| Formula | Functional | Remark | ΔE of reaction with adsorbates at infinite separation [eV] |
|---|---|---|---|
| the reaction Si2Cl6* → SiCl2SiCl3* + Cl* on Ni/Si-terminated NiSi(010) (axes b < a < c) | rev-vdW-DF2 | not checked against measurements | -1.47 |